Simulation summary

V2Zr2SiGe (space group I4mm); PBEsol; N(E) within ~0.2 eV of EF 0.575 states/eV per atom
SnCo7 (space group Fm-3m), ε_[110] = +1.6%, uniaxial; PBEsol; N(E) within ~0.2 eV of EF 1.325 states/eV per atom; spin polarisation near the Fermi level -67.86 %; highest spin magnetic moment among all atomic sites 1.684 Bohr magnetons; spin-orbit-induced magnetic anisotropy energy (positive for an easy axis) -0.004 meV/atom; E_MCA/V (easy axis positive) -0.052 MJ/m³; orbital magnetic moment of the most magnetic element 0.073 Bohr magnetons
HgCd4O5 (space group I4/m); LDA; N(E) within ~0.2 eV of EF 0.178 states/eV per atom
Co4LaCaGe4 (space group P4/mmm); HSE03; N(E) within ~0.2 eV of EF 0.381 states/eV per atom
PdTi5 (space group P4/mmm); LDA; N(E) within ~0.2 eV of EF 1.312 states/eV per atom
Bi2GeN (space group P6_3/mmc); r2SCAN; N(E) within ~0.2 eV of EF 0.382 states/eV per atom
CoTa (space group Pnma); r2SCAN; N(E) within ~0.2 eV of EF 0.565 states/eV per atom; Voigt–Reuss–Hill shear modulus 86.04 GPa; E_Hill 231.0 GPa; ν (Hill average) 0.342; vL (polycrystal) 5.036 km/s; speed of sound (shear waves, polycrystal) 2.466 km/s
Ni2AgCu2Al5 (space group C2/m), +2.4% biaxial strain in the (010) plane; PBEsol; N(E) within ~0.2 eV of EF 0.299 states/eV per atom; avg. in-plane stress (+ = tension) 5.113 GPa